A complex of an Al vacancy and a Ga-for-Al substitution in aluminium nitride (charge -2, spin 1/2, about Cs symmetry, nucleus: N with 2 Al at 1.86 Å and 1 Ga at 1.92 Å, with the most spin) was studied in r²SCAN on HSE06 geometries, where its e²Qq/h (¹⁴N) equals 4.50 MHz and its spin-up minus spin-down electron count in the atom's Voronoi cell equals 0.759 electrons.

Within r²SCAN on HSE06 geometries, a complex of a N-for-O substitution and a F-for-O substitution in hafnium(IV) silicate in I41/amd, no. 141 (charge +1, spin 1/2, about Cs symmetry, nucleus: N with 1 Si at 1.74 Å and 2 Hf at 2.19 to 2.28 Å, part of the defect and with the most spin) is found to have an e²Qq/h (¹⁴N) of 5.60 MHz and a spin-up minus spin-down electron count in the atom's Voronoi cell of 0.852 electrons.